Calculated properties

At the r²SCAN level, CTa$_{4}$Te$_{5}$ (#12) shows a worst-axis ρ$_{0λ}$ of 66.3 ×10⁻¹⁶ Ω m².
At the r²SCAN level, O$_{4}$RhRu (#109) shows a real permittivity ε′ at 633 nm of 1.0 and an imaginary permittivity ε″ at 633 nm of 8.1.
According to r²SCAN+U, As$_{2}$FeKO$_{7}$ (#2) has an elastic tensor component C$_{24}$ of -0.9 GPa, an elastic tensor component C$_{25}$ of 0.6 GPa, an elastic tensor component C$_{26}$ of -2.7 GPa, an elastic tensor component C$_{34}$ of 3.5 GPa, an elastic tensor component C$_{35}$ of 7.8 GPa and an elastic tensor component C$_{36}$ of -9.2 GPa.
At the HSE level, CdCl$_{2}$O$_{2}$Ra$_{2}$ (#12) shows a calculated smallest valence-to-conduction band separation at the same k-point of 4.82 eV, a calculated band-gap energy (incl. SOC) of 4.38 eV and a calculated minimum direct band gap with spin-orbit coupling of 4.67 eV.
According to r²SCAN, MnTi$_{2}$Zr (#71) has a n(Zr 4d) per atom summed over filled states of 3.2, an occupied Zr 4d band center relative to the Fermi level of -1.82 eV, a n(Ti 3d) per atom summed over filled states of 2.9, an occupied Ti 3d band center relative to the Fermi level of -1.44 eV, a n(Mn 3d) per atom summed over filled states of 6.0 and an occupied Mn 3d band center relative to the Fermi level of -1.39 eV.
According to r²SCAN, TiTa3C2As2 (P3m1) has a plasma frequency ω$_{p}$ of 4.23 eV, an rms Fermi velocity ⟨v_F²⟩^(1/2) of 6.18 ×10⁵ m/s, a ρ$_{0λ}$ product of 17.7 ×10⁻¹⁶ Ω m², a minimum plasma frequency of 4.05 eV, a ħω_p (max) of 4.57 eV and a resistivity scaling figure of merit ρλ for the best axis of 15.4 ×10⁻¹⁶ Ω m².
At the r²SCAN+SOC level, Rb3SF (P4/mbm) shows a split-off energy Δ$_{so}$ of 0.067 eV, a spin-splitting energy ΔE (VB) of 0.00 meV, a valence-band linear Rashba/Dresselhaus spin-splitting coefficient of 0.00 eV Å, a CB spin splitting of 0.00 meV and a k-linear conduction-band spin-splitting coefficient of 0.00 eV Å.
At the r²SCAN+rVV10 level, As$_{2}$SbY$_{4}$ (#63) shows a DOS at the Fermi level of 0.55 per eV per atom.
At the r²SCAN+rVV10 level, MgInAs (R-3m) shows a mean atomic volume of 25.0 A^3/atom.
At the r²SCAN level, CaCuPdZn (#160) shows an average Bader charge of Ca of 1.41 e, an average Bader charge of Pd of -1.04 e, an average Bader charge of Cu of -0.41 e and an average Bader charge of Zn of 0.05 e.
At the r²SCAN level, MoPtRuW (#47) shows a G of 172 GPa, a Young's modulus of 436 GPa, a Poisson coefficient of 0.27, a ρ of 16.1 g/cm3, a bulk modulus of 315 GPa and an A$_{U}$ of 0.87.
At the r²SCAN+rVV10 level, Pu$_{2}$ScTe$_{6}$Tl$_{3}$ (#12) shows an electron effective mass m$_{n}$* (density of states) of 5.6 m0, an effective density of states at the conduction band edge at 300 K of 3.3e+20 cm^-3, a separation between the lowest conduction band and the next one of the same spin of 0.01 eV, a hole effective mass of 0.60 m0, a hole DOS effective mass of 0.62 m0 and a valence-band effective DOS at 300 K of 1.2e+19 cm^-3.
At the HSE level, F$_{8}$Fe$_{2}$Mn (#121) shows a calculated electronic band gap of 3.48 eV.
According to r²SCAN, Ca$_{2}$Pd$_{6}$Pt$_{3}$Sr (#166) has a worst-axis ρ$_{0λ}$ of 23.6 ×10⁻¹⁶ Ω m².
At the r²SCAN+rVV10 level, C24H22CuN4O4 (P-1) shows a hull distance of 213 meV/atom, an E$_{coh}$ of 5.07 eV/atom and a ρ of 1.63 g/cm3.
At the r²SCAN+U shifted to the HSE06 gap level, B$_{2}$CoCrO$_{6}$ (#148) shows a n(0) of 2.10, a clamped-ion dielectric permittivity ε(∞) of 4.40, an index of refraction n for 589 nm light of 2.16, a Δn (long-wavelength limit) of 0.095, a birefringence value (Δn) at λ = 589 nm of 0.102 and a ν$_{d}$ of 22.
At the r²SCAN level, AgCaCuGe$_{2}$ (#119) shows a n(Ge 4p) per atom summed over filled states of 3.5 and an occupied Ge 4p band center relative to the Fermi level of -2.93 eV.
According to HSE, Ca$_{2}$MnV$_{2}$O$_{8}$·2H$_{2}$O (#2) has a calculated smallest valence-to-conduction band separation at the same k-point of 3.67 eV.
At the HSE level, ordered Hf$_{0.75}$Zr$_{0.25}$O$_{2}$ (#121) shows a calculated smallest valence-to-conduction band separation at the same k-point of 6.19 eV, a calculated band-gap energy (incl. SOC) of 6.16 eV and a calculated minimum direct band gap with spin-orbit coupling of 6.20 eV.
According to r²SCAN, Ca3Ga4Al4 (Immm) has a PDOS(E$_{F}$) of calcium 3d orbitals per eV per atom of Ca of 0.25, a PDOS(E$_{F}$) of gallium 4s orbitals per eV per atom of Ga of 0.050, a PDOS(E$_{F}$) of gallium 4p orbitals per eV per atom of Ga of 0.19 and a PDOS(E$_{F}$) of aluminum 3p orbitals per eV per atom of Al of 0.14.
According to r²SCAN, Al$_{9}$La$_{11}$Pd$_{4}$ (#65) has an average Bader volume of La of 24.3 Å^3, an average Bader volume of Pd of 25.6 Å^3 and an average Bader volume of Al of 28.0 Å^3.
At the r²SCAN level, CoMoPtV (#47) shows a DOS at the Fermi level of 0.55 per eV per atom.
At the r²SCAN level, AuCuTiZn (#216) shows a reflectivity at 450 nm of 41 %, a reflectivity at 550 nm of 39 %, a reflectivity at 633 nm of 47 % and a reflectivity at 650 nm of 47 %.
At the r²SCAN level, ScPdIn (P-62m) shows an average Bader charge of Sc of 1.58 e, an average Bader charge of Pd of -1.38 e and an average Bader charge of In of -0.20 e.